We ran hybrid DFT (HSE06) on Au on Si's site in β-Si3N4 in P63/m (charge 0, spin 1/2, about C1 symmetry, nucleus: N with 2 Si at 1.68 to 1.70 Å and 1 Au at 1.95 Å, 3.27 Å from the atom with the most spin) (remark: the ground state is unsure) and found that its isotropic part of the nitrogen-14 hyperfine tensor is 5.27 MHz, its axial part b of the ¹⁴N hyperfine interaction (A∥ = a_iso + 2b) is 5.11 MHz, its CQ(¹⁴N) is 3.09 MHz, its EFG asymmetry parameter η is 0.82, its local spin population from Voronoi analysis is 0.068 electrons and its s contribution to the site's PAW-sphere spin magnetisation is 0.003 electrons.